First-principles data

bare Cu(111), inhibitor layer of trimethoxy(phenyl)silane (bound by SiPh(OMe)3 → SiC9H13O3* + ½ H2), 1.48 nm² cell | optB88-vdW//r²SCAN+rVV10 (remark: r2SCAN+rVV10 missed its lab check on layers' densities and losses; this layer may not form) | reaction energy per added molecule (from 0 to 0.7 per nm²) -0.14 eV | reaction energy per added molecule (from 0.7 to 1.3 per nm²) -0.22 eV